Computed values

Task: estimate the EAM (force field) result for the (0001) facet of hexagonal close-packed lead (11.7 Å thick).
Answer: surface energy σ 0.35 J/m2
In the lab, Pb (Fm-3m) shows a mean surface energy of 0.56 J/m² (generally measured just below melting point).

Task: estimate the PBE+D3 result for In2Ga3As5 (R3m).
Answer: calculated gap between the highest occupied and lowest unoccupied levels 0.000 eV

Task: estimate the GGA-PBEsol result for a neutral Mo vacancy in MoP (P3m1) (36-atom cell).
Answer: mean outward relaxation of the nearest neighbours around the defect -0.053 Å and maximum change in position of a host atom 0.062 Å

Q: What does r²SCAN give for Mg4AsBr3Cl2 (P31m)?
A: The a-axis length is 7.494 Å and the unit-cell parameter c is 5.431 Å.

Task: estimate the PBE+D3(BJ) result for a neutral platinum monovacancy (site 1 of 3) in Pt2SSe3 (P-3m1) (36-atom host supercell, chemical potentials taken from the elemental phases).
Answer: energy of formation 2.47 eV

Task: estimate the PET-MAD-S 1.6 (machine-learned potential) result for PtPdAuIn (Pmm2).
Answer: bulk modulus K 139 GPa

Task: estimate the PET-OMat-S (machine-learned potential) result for a neutral silver antisite on the arsenic site (4-fold site) in CeAgZnAs2 (P3m1) (30-atom host supercell, chemical potentials taken from the elemental phases).
Answer: energy of formation 2.32 eV

Task: estimate the GGA-PBEsol result for the (100) surface of Pd2GeSi (Pmn21) (5.2 Å film).
Answer: work function Φ 4.61 eV

Q: What does GGA-PBE give for a gallium-for-germanium substitution in CaNiGeH (P4/nmm) (doped with 25% gallium)?
A: The DOS within ~0.4 eV of EF is 0.377 states/eV per atom.

Task: estimate the revPBE result for the (010) facet of hafnium titanate (P21212) (7.6 Å thick).
Answer: calculated Eg 2.66 eV
Experimentally, HfTiO4 (orthorhombic, Pbcn) has an optical gap of 3.42 eV (film, annealed, indirect allowed transition, XPS Hf:Ti 0.38:0.62, optical absorption).

Task: estimate the GGA-PBEsol result for the (11-20) facet of CuPt-ordered InGaP2 (4.0 Å thick).
Answer: E_vac − E_CBM 3.74 eV

Task: estimate the GGA-PBEsol result for the (001) surface of W3Mo2 (C2/m) (10.0 Å film).
Answer: surface energy σ 3.63 J/m2